{"compound": "substitutional B on the Si site with added H near the SiO2/4H-SiC{0001} interface", "system": "interface 1 (SiO2 on the silicon face, (0001), of 4H-SiC), 3.7 Å into the 4H-SiC", "method": "HISS", "remark": "one site in one model; shallow levels aren't counted", "charge state of lowest formation energy for EF from Ev to Ec of 4H-SiC [e]": 0.00}
{"compound": "interstitial H defect in the near-interface region of an Al2O3/4H-SiC(0001) stack", "system": "d = 0.4 Å into a-Al2O3, interface 2 (4H-SiC C face, (000-1)), 1C bonded at charge +1, 1C bonded at charge -1", "method": "r²SCAN", "remark": "one site in one model; shallow levels aren't counted; includes a wider rearrangement of the stack", "charge state of lowest formation energy for EF from Ev to Ec of 4H-SiC [e]": -1}